Simulation summary

* near-interface In_Hf in an a-HfO₂/a-In₃GaZn₂O₈ stack, within a-HfO₂, 1.2 Å beyond interface 2, first shell of 6 O: DFT-HSE06 (remark: one site in one model; shallow levels aren't counted) stable charge state at the VBM of amorphous In₃GaZn₂O₈ 1 e, defect charge state with the Fermi level at the conduction band edge of amorphous In₃GaZn₂O₈ -1 e